DFT results

hexagonal lanthanum(III) oxide, (N_O + Si_La) complex, charge -1, spin 1/2, on the O site with 4 La at a mean 2.39 Å, about C1 symmetry, nucleus: La with 7 O at 2.40 to 2.91 Å, 3.81 Å from the atom with the most spin; hybrid DFT (HSE06) (remark: this charge is never the stable one; the cell is far too small for this state; the isotropic part lacks core polarization); principal ¹³⁹La hyperfine value (smallest in size) 22.0 MHz; principal ¹³⁹La hyperfine value (middle in size) 23.0 MHz; principal ¹³⁹La hyperfine value (largest in size) 53.6 MHz